Simulation summary

PBEsol predicts that monoclinic Ag3PTe2S2 (space group Pc) (remark: doubtful: the cell and its end members may not have kept one structure) has a ΔH_mix relative to Ag3PS4 (Pmn21) and Ag3PTe4 (Pmn21) of 21.44 meV/atom.